Calculated properties

| compound | case | functional | remark | solute-induced increase in specific grain boundary resistance [fΩ m²] | area-normalized resistance [fΩ m²] | mean electron reflectivity [%] | ballistic Landauer conductance per unit area [×10¹⁵ S/m²] |
|---|---|---|---|---|---|---|---|
| Cu substituting for Al at the Σ5 (310)[001] symmetric tilt grain boundary in θ-CuAl2 | 2.2 solute atoms per nm² | LAK + Landauer transport | the same calculation in r2SCAN missed its lab check on pure metals' clean boundaries; may include another fault beside the boundary; may not be converged | 0.061 | 0.585 | 34.7 | 0.5931 |
| hydrogen at a Σ3 (112)[1-10] symmetrical tilt grain boundary in face-centered cubic aluminum | interstitial, 5.12 solute atoms/nm² | PBEsol + Landauer transport | the same calculation in r2SCAN missed its lab check on pure metals' clean boundaries; the solute changed the boundary's structure; may not be converged | 0.077 | 0.373 | 35.8 | 0.9596 |
| F at the Σ9 (221)[1-10] symmetric tilt grain boundary in fcc Ir | substituted for Ir, areal solute concentration 1.13 atoms/nm² | PBEsol + Landauer transport | the same calculation in r2SCAN missed its lab check on pure metals' clean boundaries; may not be converged | 0.023 | 0.633 | 55.6 | 0.8776 |
| F at the (20-21)[1-210] symmetric tilt boundary in hexagonal close-packed Ru | substituted for Ru, areal solute concentration 4.18 atoms/nm² | PBEsol + Landauer transport | the same calculation in r2SCAN missed its lab check on pure metals' clean boundaries; the solute changed the boundary's structure; may not be converged | 0.26 | 0.732 | 52.2 | 0.7133 |